- the reaction Ta(NH)I* → Ta(NH)* + I* on N-terminated ε-TaN(10-11): rev-vdW-DF2 (remark: this method puts whole depositions too far uphill) reaction energy at infinite separation of the adsorbed species 0.04 eV
- a-HfO2 (6.7 OH/nm²), reaction O-H* + Ru(cymene)(chd) → O-Ru(chd)(cymene·H)* (Ru(cymene)(chd) = (1,3-cyclohexadiene)(p-cymene)ruthenium), 1.19 nm² cell: rev-vdW-DF2//r²SCAN+rVV10 (remark: not checked against measurements; one patch of a glass that a learned potential made) reaction energy from the separated reactants to the adsorbed products -0.08 eV
- clean Rh(111), reaction MoO2Cl* → MoO2* + Cl* (further dissociation; following MoO2Cl2 → MoO2Cl* + Cl*; the grafted Mo is bonded to three Rh of the surface), 0.99 nm² cell: rev-vdW-DF2//r²SCAN+rVV10 (remark: not checked against measurements; its electronic state is in doubt; r2SCAN+rVV10's magnetism here may be an artefact) energy of reaction 0.48 eV, ΔE_rxn, product at the best site found 0.19 eV
- Cu(C2H5)(ads) → Cu(C2H4)(ads) + H(ads) on Al-terminated θ-phase CuAl2(001): rev-vdW-DF2 (remark: this method puts whole depositions too far uphill) reaction energy at infinite separation of the adsorbed species 0.25 eV